| crystal | symmetry | case | method | result |
|---|---|---|---|---|
| As<sub>2</sub>GaIn<sub>2</sub>Sb | Cm, No. 8 | - | DFT (PBEsol) | volume 28.2 Å³ per atom |
| Cd2Zn2S3Se | Pm | Sb substituting for S (site 2 of 3), 16.7% Sb | DFT-LDA | calculated gap between filled and empty levels 0.000 eV |
| CN<sub>2</sub>Ti<sub>3</sub>(001) surface | Immm, No. 71 | 13.5 Å film | MACE-MPA-0 (machine-learned potential) | surface energy 2.74 J/m² |
| ordered PbS<sub>0.8</sub>Se<sub>0.2</sub> | C2/m, No. 12 | - | DFT (PBEsol) | lattice constant a 7.269 Å; lattice constant b 4.197 Å; lattice constant c 17.30 Å |